Y2Au4Zn5 in Fmmm by DFT (r2SCAN) => density of states within about 0.4 eV of the Fermi energy 0.345 states/eV per atom
Y3Cu2Al in P4/mmm, neutral Cu-on-Al antisite (CuAl), simulation box of 24 atoms by DFT (r2SCAN) => density of states within about 0.4 eV of the Fermi energy 0.656 states/eV per atom
V2GaC in P6_3/mmc, Y incorporated on the vanadium sublattice (Y(V)), with 6.25% yttrium by WC => density of states within about 0.4 eV of the Fermi energy 0.573 states/eV per atom
La6As2P3Se in P-1, Sn incorporated on the As sublattice (SnAs), on 1 of 6 sublattice sites by HISS => density of states within about 0.4 eV of the Fermi energy 0.152 states/eV per atom
TaSnS2Se2 in P-3m1, Br incorporated on the S sublattice (BrS), on 1 of 8 sublattice sites by r²SCAN+D3(BJ) => density of states within about 0.4 eV of the Fermi energy 0.404 states/eV per atom
TiZnIn2 in P4/mmm, Mn incorporated on the Ti sublattice (MnTi), with 25% manganese by HSE12s (remark: doubtful: the cells may be in different spin or electronic states, so their differences needn't come from the stated change) => density of states within about 0.4 eV of the Fermi energy 0.295 states/eV per atom
Hf3Ti2W in Cmmm by r²SCAN+SOC => density of states within about 0.4 eV of the Fermi energy 1.359 states/eV per atom
Hf5Ge3N in P6_3/mcm, neutral Hf vacancy (VHf) (17-fold site), simulation box of 36 atoms by DFT (r2SCAN) => density of states within about 0.4 eV of the Fermi energy 0.410 states/eV per atom